Simulation summary

## TaAm$_2$ScO$_7$ (Imma)
DFT-r2SCAN results
magnetic moment per atom: 1.09 Bohr magnetons per atom

## η-Fe$_3$W$_3$N
DFT-r2SCAN results
magnetic moment at the W site: 0.04 μ_B
magnetic moment at the N site: 0.03 μ_B

## Pd$_4$SrP$_6$ (C2/c)
r²SCAN shifted to the HSE06 gap results
principal refractive index at 589 nm (axis inclined 41° to c): 4.32
n (λ = 589 nm, E at 41° to a): 4.65
refractive index n$_b$ at 589 nm: 5.06

## gamma-magnesium hydride (Pbcn)
DFT-r2SCAN results
zz component of the Mg electric-field-gradient tensor in its principal axis system: -0.33 ×10²¹ V/m²
quadrupole asymmetry parameter for magnesium: 0.49
Mg quadrupolar coupling magnitude: 1.58 MHz
Mg NQR frequency ν$_{NQR}$ (highest line): 0.454 MHz
zz component of the H electric-field-gradient tensor in its principal axis system: -0.52 ×10²¹ V/m²
quadrupole asymmetry parameter for hydrogen: 0.71

## syngenite (K$_2$Ca(SO$_4$)$_2$·H$_2$O)
DFT-r2SCAN results
elastic constant C$_{44}$: 21.2 GPa
elastic constant C$_{55}$: 10.7 GPa
elastic constant C$_{66}$: 19.1 GPa
elastic constant C$_{15}$: 0.0 GPa
elastic constant C$_{25}$: -0.4 GPa
elastic constant C$_{35}$: -4.6 GPa

## Mg4Pd15Cu (P4/mmm)
DFT-r2SCAN results
ε′(633 nm): -7.9
dielectric loss factor ε″ at 633 nm wavelength: 16

## IrMn$_4$V$_5$ (P4/mmm)
DFT-r2SCAN results
N(E$_F$): 0.58 per eV per atom

## ordered Cs$_{1.5}$K$_{0.5}$RuO$_4$ (P-3m1)
DFT-r2SCAN results
electron occupation of the 5p subshell per cesium atom: 5.9
cesium 5p band centre (filled states only, valence band top at zero): -8.12 eV
electron occupation of the 3p subshell per potassium atom: 5.9
potassium 3p band centre (filled states only, valence band top at zero): -13.15 eV
electron occupation of the 4d subshell per ruthenium atom: 5.4
ruthenium 4d band centre (filled states only, valence band top at zero): -5.66 eV

## Mg2MnNbO6 (P1)
r²SCAN+U shifted to the HSE06 gap results
n (λ = 589 nm, E at 52° to a): 2.09
principal refractive index at 589 nm (axis inclined 8° to c): 2.19
n (λ = 589 nm, E at 38° to a): 2.26

## Cu$_2$Pd$_8$Mn (C2/m)
DFT-r2SCAN results
computed VBM–CBM gap: 0.00 eV

## In$_9$Pd$_2$Mg$_3$ (Immm)
DFT-r2SCAN results
perceptual lightness L*: 88
CIE 1976 a* coordinate: 0.00
b*: -1
CIELAB chroma C*: 1

## Nb4C3N (P2/c)
DFT-r2SCAN results
interband contribution to ε$_2$ at 0.5 eV: 76
interband contribution to ε$_2$ at 0.75 eV: 60
interband contribution to ε$_2$ at 1 eV: 59
interband contribution to ε$_2$ at 1.25 eV: 44
interband contribution to ε$_2$ at 1.5 eV: 30
interband contribution to ε$_2$ at 2 eV: 13

## BaCaZn2Sn2 (P-3m1)
DFT-r2SCAN results
remark: metallic, and in good metals electrons carry most of the heat
PBEsol Wiedemann-Franz electronic thermal conductivity κ$_{el}$ at 300 K: 14 W m-1 K-1
Pugh ratio (K/G): 1.30
longitudinal speed of sound: 3.95 km s⁻¹
v$_t$: 2.43 km s⁻¹
v$_m$: 2.68 km s⁻¹
Debye temperature: 263 K
κ$_L$,min: 0.53 W m-1 K-1

## PtSc$_3$C (Imma)
DFT-r2SCAN results
enthalpy of formation: -0.89 eV per atom

## InPtY$_4$ (F-43m)
DFT-r2SCAN results
perceptual lightness L*: 78
CIE 1976 a* coordinate: -5
b*: -2
CIELAB chroma C*: 6

## Rh$_6$NbMg$_5$ (Cmmm)
DFT-r2SCAN results
ε′(633 nm): 0.23
dielectric loss factor ε″ at 633 nm wavelength: 21

## Nb$_5$S$_8$ (C2/m)
r²SCAN+rVV10 results
ρλ figure of merit along the worst transport axis: 113 ×10⁻¹⁶ Ω m²

## SrZr2F11 (Ibam)
DFT-r2SCAN results
Fermi-level DOS projected onto Sr 4d orbitals (per eV per Sr atom): 0.019
Fermi-level DOS projected onto Zr 4d orbitals (per eV per Zr atom): 0.009
Fermi-level DOS projected onto F 2p orbitals (per eV per F atom): 0.92

## TaScBa$_2$Se$_6$ (R-3m)
r²SCAN+rVV10 results
mean atoms-in-molecules (AIM) charge on Ba: 1.54 e
mean atoms-in-molecules (AIM) charge on Sc: 1.75 e
mean atoms-in-molecules (AIM) charge on Ta: 1.98 e
mean atoms-in-molecules (AIM) charge on Se: -1.14 e

## UPb$_3$Tl$_2$Se$_6$ (C2/m)
r²SCAN+rVV10 results
electron occupation of the 6s subshell per thallium atom: 1.9
thallium 6s band centre (filled states only, valence band top at zero): -4.33 eV
electron occupation of the 6p subshell per thallium atom: 1.0
electron occupation of the 6s subshell per lead atom: 1.9
lead 6s band centre (filled states only, valence band top at zero): -7.40 eV
electron occupation of the 6p subshell per lead atom: 1.6

## ordered La$_2$AgGa$_{0.5}$Al$_{0.5}$ (R-3m)
DFT-r2SCAN results
d$_{NN}$(La–Ag): 3.22 angstrom
d$_{NN}$(La–Ga): 3.23 angstrom
d$_{NN}$(La–Al): 3.34 angstrom

## Al$_3$CoMn$_2$ (P4/mmm)
DFT-r2SCAN results
elastic shear modulus: 94.8 GPa
tensile modulus: 216 GPa
Poisson's ratio: 0.14
density: 5.32 g/cm^3
incompressibility K: 100 GPa
universal anisotropy index (5G_V/G$_R$ + K$_V$/K$_R$ − 6): 0.89

## CuNi$_2$Fe$_3$P$_6$O$_{24}$ (R3)
r²SCAN+U results
enthalpy of formation: -1.95 eV per atom

## Sn$_3$IrLa (I4mm)
DFT-r2SCAN results
mean atomic volume: 25.3 Å^3/atom